DFT results

Tl₂SCl₄Br₂ (I4/mmm, no. 139)
functional: HSE06
volume: 29 A^3/atom

Pt₄Ta₃ (I4/mmm, no. 139)
functional: PBEsol
volume: 16 A^3/atom